Simulation summary

At the optB88-vdW//rev-vdW-DF2 level, the reaction HF* → F* + H* on Ru(0001) precovered with 11.8 F per nm² (1.02 nm² cell) (remark: the same calculation in rev-vdW-DF2 missed its lab check on clean surfaces' barriers) shows a reverse activation barrier from the separately adsorbed products of 0.57 eV and an energy of the transition state relative to the gas-phase reactant of 1.09 eV.
According to HSE06, La replacing Al neighboring Si replacing Al (LaAl–SiAl) in alpha-aluminum(III) oxide (charge 0, spin 1/2, about C1 symmetry, nucleus: La with 9 O at 2.09 to 2.97 Å, part of the defect, 2.94 Å from the atom with the most spin) (remark: this charge is never the stable one) has a net spin on the atom (in its Voronoi cell) of 0.029 electrons, a net s spin on the atom (in its PAW sphere) of 0.001 electrons, a net p spin on the atom (in its PAW sphere) of 0.001 electrons, a net d spin on the atom (in its PAW sphere) of 0.007 electrons and a net f spin on the atom (in its PAW sphere) of 0.013 electrons.
At the transition-state theory on r2SCAN+rVV10 level, the reaction Si-C + H2S → Si-SH + H-C of one molecule with one Si-C bond in SiCO glass without hydrogen (carbon content 9 at.%, represented by Si42C10O64) (r(Si–C) = 1.94 Å, one bond selected for low E_TS, attacked Si CN = 3 (O) + 1 (C), leaving C CN = 4 (Si), θ(Si–C–Si) = 106°/110°/114° to this bond) (remark: not checked against measurements; the glass is a bond-switching model; no tunnelling or back reaction) shows a log10 of the prefactor in s⁻¹ (including the zero-point term, 25 °C) of 10.7, a log10 of the rate constant in s⁻¹ (once the molecule is beside the bond, 400 °C) of -6.0, a log10 of the rate per bond in s⁻¹ (in equilibrium with the gas at 1 bar, 400 °C) of -8.8, a log10 of the prefactor in s⁻¹ (including the zero-point term, 400 °C) of 10.5, a log10 of the rate constant in s⁻¹ (once the molecule is beside the bond, 900 °C) of 1.0 and a log10 of the rate per bond in s⁻¹ (in equilibrium with the gas at 1 bar, 900 °C) of -3.0.
According to PBEsol ΔSCF on r2SCAN+rVV10 geometries, a C atom (bonded to H, O and 2 C) of intact adsorbed iPrOH on hydroxylated monoclinic HfO2(001), with 7.6 bridging OH per nm² (coverage 0.95 per nm²) (remark: its lab check passed, but had no case like this) has a core-level C 1s binding energy (from the vacuum level of the adsorbate-free surface, calibrated to one measured line) of 292.05 eV.